Computed values

Pt3AuZn4 (space group P4/mmm) by GGA-PBEsol -> formation energy -0.5 eV per atom
Hf5S8 (space group R-3m), N_{S} (3-fold site), 1 out of 16 by r²SCAN-L -> N(E) within ~0.4 eV of EF 0.292 states/eV per atom
Mg3PtPd2Zn3 (space group P-62m), O_{i} (q = 0), periodic cell with 27 atoms by r2SCAN meta-GGA -> largest displacement of a host atom 0.726 Å
MnPd11 (space group Immm), Ag substituting for Pd (site 2 of 5), 1 in 33 by r2SCAN meta-GGA (remark: not the ground state) -> lattice constant a 3.909 Å, lattice constant b 7.834 Å, cell parameter along the c axis 11.75 Å, average distance from the dopant site to its 12 nearest neighbors 2.778 Å, relative change in volume per atom 0.372 %
ordered MoS1.5Te0.5, W_{Mo} (next to 4 S and 2 Te) in a sheet, 1 out of 12 by HSE06 hybrid DFT -> calculated maximum gap around the Fermi energy 1.887 eV, calculated energy separation between the highest filled and lowest empty states 1.887 eV
Mg2PdAu4Zn (space group P4/mmm), In_{Au}, 1 out of 16 by GGA-PBEsol -> substitutional energy 0.3 eV
Ti2Pt2NiCuAl2 (space group P-4m2) by GGA-PBEsol -> N(E) within ~0.4 eV of EF 0.618 states/eV per atom
RuCoPbO6 (space group P312) by HSE06 hybrid DFT -> largest single-site spin moment (m_max) 1.032 Bohr magnetons